DFT results

* LaNi₂BiAs (lanthanum nickel bismuth arsenide) (P4/nmm, no. 129): r2SCAN N_4p(EF) of As in states/(eV·As atom) 0.18
* W-Rh-Ir compound WRhIr₂ (Amm2, no. 38): r2SCAN N_5d(EF) of W in states/(eV·W atom) 0.50, N_4d(EF) of Rh in states/(eV·Rh atom) 0.69, N_5d(EF) of Ir in states/(eV·Ir atom) 0.52
* La4Sb3N2 (C2/m): r²SCAN+rVV10 N_5d(EF) of La in states/(eV·La atom) 0.20, N_4f(EF) of La in states/(eV·La atom) 0.079, N_5s(EF) of Sb in states/(eV·Sb atom) 0.007, N_5p(EF) of Sb in states/(eV·Sb atom) 1.00, N_2p(EF) of N in states/(eV·N atom) 0.26
* Ni7In2GaAs2 (C2/m): r2SCAN N_4p(EF) of As in states/(eV·As atom) 0.27
* MgPd₂As (magnesium palladium arsenide) (Pnma, no. 62): r2SCAN N_4d(EF) of Pd in states/(eV·Pd atom) 0.21, N_4s(EF) of As in states/(eV·As atom) 0.026, N_4p(EF) of As in states/(eV·As atom) 0.38
* Na2CrSb2S6 (C2/m): r2SCAN N_3d(EF) of Cr in states/(eV·Cr atom) 0.21, N_5s(EF) of Sb in states/(eV·Sb atom) 0.33, N_5p(EF) of Sb in states/(eV·Sb atom) 0.022, N_3p(EF) of S in states/(eV·S atom) 0.38
* CaFeMn₂O₁₀Sr₃ (I4mm, no. 107): r²SCAN+U N_4d(EF) of Sr in states/(eV·Sr atom) 0.004, N_3d(EF) of Ca in states/(eV·Ca atom) 0.001, N_3d(EF) of Mn in states/(eV·Mn atom) 0.13, N_3d(EF) of Fe in states/(eV·Fe atom) 0.24, N_2p(EF) of O in states/(eV·O atom) 0.098
* In-Sn-Bi compound In₆SnBi₄ (P-6m2, no. 187): r²SCAN+rVV10 N_5s(EF) of In in states/(eV·In atom) 0.11, N_5p(EF) of In in states/(eV·In atom) 0.24, N_5s(EF) of Sn in states/(eV·Sn atom) 0.057, N_5p(EF) of Sn in states/(eV·Sn atom) 0.56, N_6s(EF) of Bi in states/(eV·Bi atom) 0.037, N_6p(EF) of Bi in states/(eV·Bi atom) 0.46
* eta-carbide Al₂CNiTi₃: r2SCAN N_3d(EF) of Ti in states/(eV·Ti atom) 1.36, N_3d(EF) of Ni in states/(eV·Ni atom) 0.39, N_3p(EF) of Al in states/(eV·Al atom) 0.37, N_2p(EF) of C in states/(eV·C atom) 0.055
* Y-Mg-Zn-Ga compound Y₃Mg₃ZnGa₂ (P-62m, no. 189): r2SCAN N_4d(EF) of Y in states/(eV·Y atom) 0.60, N_3d(EF) of Zn in states/(eV·Zn atom) 0.004, N_4s(EF) of Ga in states/(eV·Ga atom) 0.005, N_4p(EF) of Ga in states/(eV·Ga atom) 0.43
* LaMn₄Si₂ (lanthanum manganese silicide) (P4₂/mnm, no. 136): r2SCAN N_5d(EF) of La in states/(eV·La atom) 0.53, N_4f(EF) of La in states/(eV·La atom) 0.067, N_3d(EF) of Mn in states/(eV·Mn atom) 0.45, N_3p(EF) of Si in states/(eV·Si atom) 0.083
* Y-Zr-Bi compound Y₅ZrBi₆ (C2/m, no. 12): r²SCAN+rVV10 N_4d(EF) of Y in states/(eV·Y atom) 0.30, N_4d(EF) of Zr in states/(eV·Zr atom) 0.94, N_6s(EF) of Bi in states/(eV·Bi atom) 0.002, N_6p(EF) of Bi in states/(eV·Bi atom) 0.086
* PdCuSn4 (I4/mcm): r2SCAN N_4d(EF) of Pd in states/(eV·Pd atom) 0.23, N_3d(EF) of Cu in states/(eV·Cu atom) 0.085, N_5s(EF) of Sn in states/(eV·Sn atom) 0.11, N_5p(EF) of Sn in states/(eV·Sn atom) 0.29
* AlSbSe₄ (C2/m, no. 12): r²SCAN+rVV10 N_3p(EF) of Al in states/(eV·Al atom) 0.020, N_5s(EF) of Sb in states/(eV·Sb atom) 0.068, N_5p(EF) of Sb in states/(eV·Sb atom) 0.015, N_4p(EF) of Se in states/(eV·Se atom) 0.41
* Sc-Co-Ru-Ga compound Sc₄Co₂RuGa (R-3m, no. 166): r2SCAN N_3d(EF) of Sc in states/(eV·Sc atom) 0.34, N_3d(EF) of Co in states/(eV·Co atom) 0.22, N_4d(EF) of Ru in states/(eV·Ru atom) 0.17, N_4s(EF) of Ga in states/(eV·Ga atom) 0.017, N_4p(EF) of Ga in states/(eV·Ga atom) 0.27
* ZrVSi (zirconium vanadium silicide) (P4/nmm, no. 129): r2SCAN N_4d(EF) of Zr in states/(eV·Zr atom) 0.46, N_3d(EF) of V in states/(eV·V atom) 0.72, N_3p(EF) of Si in states/(eV·Si atom) 0.057
* Fe-Ni-Ga compound FeNi₂Ga₃ (P4/mmm, no. 123): r2SCAN N_3d(EF) of Fe in states/(eV·Fe atom) 0.50, N_3d(EF) of Ni in states/(eV·Ni atom) 0.41, N_4s(EF) of Ga in states/(eV·Ga atom) 0.032, N_4p(EF) of Ga in states/(eV·Ga atom) 0.17
* Ca2SnGe (P21/m): r2SCAN N_3d(EF) of Ca in states/(eV·Ca atom) 0.38, N_5s(EF) of Sn in states/(eV·Sn atom) 0.028, N_5p(EF) of Sn in states/(eV·Sn atom) 0.28, N_4s(EF) of Ge in states/(eV·Ge atom) 0.030, N_4p(EF) of Ge in states/(eV·Ge atom) 0.27
* Sc5BTe4 (I4/m): r2SCAN N_3d(EF) of Sc in states/(eV·Sc atom) 0.61, N_2p(EF) of B in states/(eV·B atom) 0.043, N_5s(EF) of Te in states/(eV·Te atom) 0.002, N_5p(EF) of Te in states/(eV·Te atom) 0.030
* Ru-Cu-Zn-Al compound RuCuZnAl (Pmmm, no. 47): r2SCAN N_4d(EF) of Ru in states/(eV·Ru atom) 0.59, N_3d(EF) of Cu in states/(eV·Cu atom) 0.097, N_3d(EF) of Zn in states/(eV·Zn atom) 0.014, N_3p(EF) of Al in states/(eV·Al atom) 0.27
* Y₂RhAgC (yttrium rhodium silver carbide) (P4/mmm, no. 123): r2SCAN N_4d(EF) of Y in states/(eV·Y atom) 0.36, N_4d(EF) of Rh in states/(eV·Rh atom) 0.23, N_4d(EF) of Ag in states/(eV·Ag atom) 0.025, N_2p(EF) of C in states/(eV·C atom) 0.088
* Ti-Ir-Pt compound Ti₆IrPt₅ (C2/m, no. 12): r2SCAN N_3d(EF) of Ti in states/(eV·Ti atom) 0.82, N_5d(EF) of Ir in states/(eV·Ir atom) 0.24, N_5d(EF) of Pt in states/(eV·Pt atom) 0.18
* Zn-Ga-Al compound Zn₆Ga₁₂Al (R-3, no. 148): r2SCAN N_3d(EF) of Zn in states/(eV·Zn atom) 0.013, N_4s(EF) of Ga in states/(eV·Ga atom) 0.096, N_4p(EF) of Ga in states/(eV·Ga atom) 0.30, N_3p(EF) of Al in states/(eV·Al atom) 0.24
* CrZn12 (I4/mmm): r2SCAN N_3d(EF) of Cr in states/(eV·Cr atom) 0.44, N_3d(EF) of Zn in states/(eV·Zn atom) 0.005